We ran r2SCAN with HSE06 band edges on an Inᵢ center in In₂Ti₂O₇ in C2/m, no. 12 and found that its zero phonon line (hole capture at charge +1) is 3.06 eV, its relaxation energy (hole capture at charge +1) is 1.03 eV, its mean phonon energy (hole capture at charge +1) is 47 meV, its lower bound on the Huang Rhys factor (hole capture at charge +1) is 21.8, its classical barrier to nonradiative capture (hole capture at charge +1) is 1.00 eV and its emission peak if radiative (hole capture at charge +1) is 2.03 eV.

When a (111̄)-oriented CuAlSeS surface in Cc, no. 9 (Cu-terminated, with S beneath, from the bulk band edges) is calculated with HSE06, the ionization energy is 5.97 eV.

When a C_O center in sodium metaphosphate in P1̄, no. 2 (2i site at (0.13, 0.91, 0.24), under the growth conditions most favorable for the defect) is calculated with r2SCAN with HSE06 band edges, the formation energy with Fermi level in mid gap is 3.76 eV.

We ran HSE06 on the Mg_Hf–Zr_Hf pair in monoclinic hafnia (remark: shallow levels aren't counted) and found that its lowest stable charge is -2 e.

We ran HSE06 on Cd vacancy in CdGaPS in R3m (remark: further charges may be stable) and found that its transition level above valence band (+2/0) is 0.22 eV, its transition level below conduction band (+2/0) is 1.90 eV, its transition level above valence band (0/-1) is 0.40 eV, its transition level below conduction band (0/-1) is 1.73 eV, its transition level above valence band (-1/-2) is 1.04 eV and its transition level below conduction band (-1/-2) is 1.09 eV.

When Fe migration by the interstitial mechanism in Sc2O3 (bixbyite, charge +3, unpaired electrons: 5) is calculated with RPA+ on HSE06's orbitals (remark: this method missed its lab check), the migration barrier (in all three dimensions) is 1.74 eV.

When an Al_Si center in SrSnSi₃O₉ in P6̄c2, no. 188 is calculated with r2SCAN with HSE06 band edges (remark: further charges may be stable), the emission width at 300 K (electron capture at charge 0) is 0.75 eV.

When a (101̄4)-oriented ZrTaC₂ surface in R3̄m, no. 166 (ZrTaC₂-terminated, with ZrTaC₂ beneath) is calculated with r²SCAN, the work function is 3.44 eV.